DFT results

Formula	Symmetry	System	Functional	Remark	Result	lab value
Ca2 Co1 Pt3	R-3m, No. 166	-	PET-OMat-S (machine-learned potential)	not the ground state	isotropic shear modulus μ (Hill approximation) 54.73 GPa; Young's modulus E in the Hill approximation 141.4 GPa; elastic stiffness coefficient c11 208.3 GPa; elastic stiffness coefficient c12 76.46 GPa; elastic stiffness coefficient c13 62.15 GPa; elastic stiffness coefficient c33 203.6 GPa	-
Cs4TlBr5	I4	-	DFT-LDA	-	isotropic shear modulus μ (Hill approximation) 8.44 GPa; Young's modulus E in the Hill approximation 22.44 GPa; elastic stiffness coefficient c11 47.83 GPa; elastic stiffness coefficient c12 13.70 GPa; elastic stiffness coefficient c13 6.98 GPa	-
Sc6Ga2C	Fm-3m	-	r²SCAN	-	isotropic shear modulus μ (Hill approximation) 56.29 GPa; Young's modulus E in the Hill approximation 136.7 GPa; elastic stiffness coefficient c11 138.5 GPa; elastic stiffness coefficient c12 50.40 GPa; elastic stiffness coefficient c44 66.32 GPa; Poisson's ratio νH in the Hill approximation 0.214	-
Mo6RuCu	Pm-3	-	MACE-MPA-0 (machine-learned potential)	-	isotropic shear modulus μ (Hill approximation) 82.75 GPa; Young's modulus E in the Hill approximation 225.0 GPa; elastic stiffness coefficient c11 428.4 GPa; elastic stiffness coefficient c12 185.3 GPa; elastic stiffness coefficient c44 63.69 GPa; Poisson's ratio νH in the Hill approximation 0.359	-
Ag1 Al4 Cu3	Cmmm, No. 65	-	MACE-MPA-0 (machine-learned potential)	-	isotropic shear modulus μ (Hill approximation) 27.33 GPa; Young's modulus E in the Hill approximation 75.45 GPa; Poisson's ratio νH in the Hill approximation 0.380; speed of sound (longitudinal, polycrystalline) 4.888 km/s; aggregate shear-wave velocity VS 2.150 km/s; θD from the mean sound velocity 297.9 K	-
Ge1 S1 Se1	I212121, No. 24	-	GGA-PBEsol	-	isotropic shear modulus μ (Hill approximation) 12.64 GPa; Young's modulus E in the Hill approximation 31.28 GPa; Poisson's ratio νH in the Hill approximation 0.237; speed of sound (longitudinal, polycrystalline) 3.013 km/s; aggregate shear-wave velocity VS 1.768 km/s	-
Al6P2As3Sb	P-4m2	-	PET-OMAD-S+D3(BJ) (machine-learned potential)	-	isotropic shear modulus μ (Hill approximation) 34.83 GPa; Young's modulus E in the Hill approximation 90.27 GPa; elastic stiffness coefficient c11 123.0 GPa; elastic stiffness coefficient c12 39.24 GPa; elastic stiffness coefficient c13 58.49 GPa; elastic stiffness coefficient c33 104.8 GPa	-
BaMgPtO3	C2/m	-	GGA-PBEsol	-	isotropic shear modulus μ (Hill approximation) 43.94 GPa; Young's modulus E in the Hill approximation 114.5 GPa; Poisson's ratio νH in the Hill approximation 0.303; speed of sound (longitudinal, polycrystalline) 4.491 km/s; aggregate shear-wave velocity VS 2.386 km/s	-
Au2 Ga2 Gd1 Sr1	P-3m1, No. 164	-	MACE-MPA-0 (machine-learned potential)	-	isotropic shear modulus μ (Hill approximation) 28.29 GPa; Young's modulus E in the Hill approximation 72.10 GPa; elastic stiffness coefficient c11 115.0 GPa; elastic stiffness coefficient c12 46.76 GPa; elastic stiffness coefficient c13 30.52 GPa; elastic stiffness coefficient c33 62.35 GPa	-
Cd5 Hg1 Se4 Te2	P3m1, No. 156	-	PET-OMat-S (machine-learned potential)	-	isotropic shear modulus μ (Hill approximation) 14.08 GPa; Young's modulus E in the Hill approximation 37.80 GPa; elastic stiffness coefficient c11 59.66 GPa; elastic stiffness coefficient c12 32.43 GPa; elastic stiffness coefficient c13 26.92 GPa; elastic stiffness coefficient c33 66.84 GPa	-
Lu2WO6	I-42m	-	PET-MAD-S 1.6 (machine-learned potential)	-	isotropic shear modulus μ (Hill approximation) 44.95 GPa; Young's modulus E in the Hill approximation 121.7 GPa; elastic stiffness coefficient c11 172.4 GPa; elastic stiffness coefficient c12 128.6 GPa; elastic stiffness coefficient c13 103.4 GPa; elastic stiffness coefficient c33 232.1 GPa	-
SnSi9	R3m	-	PET-MAD-S 1.6 (machine-learned potential)	-	isotropic shear modulus μ (Hill approximation) 48.84 GPa; Young's modulus E in the Hill approximation 121.7 GPa; elastic stiffness coefficient c11 149.8 GPa; elastic stiffness coefficient c12 47.55 GPa; elastic stiffness coefficient c13 38.73 GPa; elastic stiffness coefficient c33 169.2 GPa	-
Bi4 Pd3 Pt1 Y4	P-43m, No. 215	-	GGA-PBEsol	-	isotropic shear modulus μ (Hill approximation) 43.01 GPa; Young's modulus E in the Hill approximation 111.4 GPa; elastic stiffness coefficient c11 146.3 GPa; elastic stiffness coefficient c12 63.03 GPa; elastic stiffness coefficient c44 43.94 GPa; Poisson's ratio νH in the Hill approximation 0.295	-
Cd2 Mg1 S4 Zn1	Pm, No. 6	-	SevenNet-0 (machine-learned potential)	-	isotropic shear modulus μ (Hill approximation) 19.46 GPa; Young's modulus E in the Hill approximation 52.26 GPa; Poisson's ratio νH in the Hill approximation 0.343; speed of sound (longitudinal, polycrystalline) 4.596 km/s; aggregate shear-wave velocity VS 2.250 km/s; θD from the mean sound velocity 261.2 K	-
Fe1 S1 Se1	Pmn21, No. 31	-	GGA-PBEsol	-	isotropic shear modulus μ (Hill approximation) 118.0 GPa; Young's modulus E in the Hill approximation 281.8 GPa; Poisson's ratio νH in the Hill approximation 0.194; speed of sound (longitudinal, polycrystalline) 6.965 km/s; aggregate shear-wave velocity VS 4.289 km/s	-
N4 Nb2 V1 Zr1	Pmm2, No. 25	-	MACE-MPA-0 (machine-learned potential)	-	isotropic shear modulus μ (Hill approximation) 135.9 GPa; Young's modulus E in the Hill approximation 346.5 GPa; Poisson's ratio νH in the Hill approximation 0.275; speed of sound (longitudinal, polycrystalline) 7.669 km/s; aggregate shear-wave velocity VS 4.272 km/s; θD from the mean sound velocity 642.6 K	-
Mg4 Se5 Sn1	Immm, No. 71	-	PET-OMAD-S (machine-learned potential)	-	isotropic shear modulus μ (Hill approximation) 35.16 GPa; Young's modulus E in the Hill approximation 87.78 GPa; Poisson's ratio νH in the Hill approximation 0.248; speed of sound (longitudinal, polycrystalline) 4.724 km/s; aggregate shear-wave velocity VS 2.734 km/s; θD from the mean sound velocity 324.6 K	-
anatase TiO2	I41/amd	-	r²SCAN	-	isotropic shear modulus μ (Hill approximation) 62.72 GPa; Young's modulus E in the Hill approximation 170.1 GPa; elastic stiffness coefficient c11 370.2 GPa; elastic stiffness coefficient c12 150.3 GPa; elastic stiffness coefficient c13 150.1 GPa; elastic stiffness coefficient c33 207.9 GPa	TiO2 (rutile, P42/mnm): shear modulus = 112.4 GPa (ultrasonic); TiO2 (tetragonal): Young's modulus = 280 GPa
Ca1 Hf2 O6 Sr1	Pmc21, No. 26	-	SevenNet-l3i5 (machine-learned potential)	-	isotropic shear modulus μ (Hill approximation) 87.95 GPa; Young's modulus E in the Hill approximation 222.0 GPa; Poisson's ratio νH in the Hill approximation 0.262; speed of sound (longitudinal, polycrystalline) 6.161 km/s; aggregate shear-wave velocity VS 3.498 km/s; θD from the mean sound velocity 487.3 K	-
Cd1 Ge1 In4 O8	R3m, No. 160	-	GGA-PBEsol	-	isotropic shear modulus μ (Hill approximation) 34.55 GPa; Young's modulus E in the Hill approximation 94.87 GPa; elastic stiffness coefficient c11 199.5 GPa; elastic stiffness coefficient c12 108.7 GPa; elastic stiffness coefficient c13 94.97 GPa	-
CaCrO4	I41/amd	at 5 GPa	GGA-PBEsol	-	isotropic shear modulus μ (Hill approximation) 27.69 GPa; Young's modulus E in the Hill approximation 76.39 GPa; elastic stiffness coefficient c11 197.2 GPa; elastic stiffness coefficient c12 41.90 GPa; elastic stiffness coefficient c13 63.13 GPa	-
strontium aluminum niobate (Sr2AlNbO6)	P4/mmm, No. 123	-	GGA-PBEsol	-	isotropic shear modulus μ (Hill approximation) 114.4 GPa; Young's modulus E in the Hill approximation 282.3 GPa; Poisson's ratio νH in the Hill approximation 0.234; speed of sound (longitudinal, polycrystalline) 7.787 km/s; aggregate shear-wave velocity VS 4.588 km/s; θD from the mean sound velocity 662.0 K	-
Mg1 Sc1 Zr4	Cmmm, No. 65	-	r²SCAN	doubtful: the cell is unstable against strain in DFT	isotropic shear modulus μ (Hill approximation) 28.68 GPa; Young's modulus E in the Hill approximation 75.30 GPa; Poisson's ratio νH in the Hill approximation 0.313; speed of sound (longitudinal, polycrystalline) 4.527 km/s; aggregate shear-wave velocity VS 2.363 km/s; θD from the mean sound velocity 275.2 K	-
Ag2LaAs2	P-3m1	-	SevenNet-l3i5 (machine-learned potential)	-	isotropic shear modulus μ (Hill approximation) 18.50 GPa; Young's modulus E in the Hill approximation 50.70 GPa; elastic stiffness coefficient c11 103.6 GPa; elastic stiffness coefficient c12 48.78 GPa; elastic stiffness coefficient c13 47.28 GPa; elastic stiffness coefficient c33 94.40 GPa	-